* rutile SnO2 (P42/mnm), -3% biaxial strain in the (001) plane: GGA-PBE computed lowest direct bandgap 0.895 eV; vs lab value: unstrained SnO2 (P42/mnm): band gap = 3.6 eV (bulk)